Simulation summary

LaP2Rh2 (space group I4/mmm)
functional: r²SCAN
cell volume per atom: 17.0 Å^3/atom

CeSe8Tl4Y3 (space group R-3m)
functional: r2SCAN+rVV10
energy above hull (E_hull): 4 meV atom⁻¹
cohesive energy per atom: 4.62 eV per atom
mass density: 6.60 g/cc
ΔEf with SOC: -1.558 eV per atom

Ge3Pt5Sr (space group Cmcm)
functional: r²SCAN
volume-normalized absorption cross section of a small nanosphere in water (400–700 nm): 17 μm²/μm³
volume-normalized absorption cross section of a small nanosphere in water (700–1350 nm): 5.6 μm²/μm³

Ba5Bi2O10 (space group Cc)
functional: r2SCAN shifted to the HSE06 gap
static index of refraction (electronic only): 2.00
ε∞: 4.01
real part of the complex refractive index at 589 nm: 2.08
static electronic birefringence: 0.054
birefringence Δn at 589 nm: 0.069
Abbe number (νd): 15

MnAu4Bi (space group P4/mmm)
functional: r²SCAN
resistivity–mean free path product along the worst axis: 17.7 ×10⁻¹⁶ Ω m²
spin polarization of the current: 15 %

O7PTi2V (space group P1)
functional: r2SCAN+U
energy above hull (E_hull): 57 meV atom⁻¹
mass density: 3.67 g/cc

ZrTa2Mn3 (space group P4/mmm)
functional: r²SCAN
average partial charge on zirconium by Bader partitioning: 1.18 e
average partial charge on tantalum by Bader partitioning: 0.69 e
average partial charge on manganese by Bader partitioning: -0.86 e

AuCl2CsI2 (space group P2_1/c)
functional: r2SCAN+rVV10
calculated direct gap Eg,dir with spin-orbit coupling included: 1.29 eV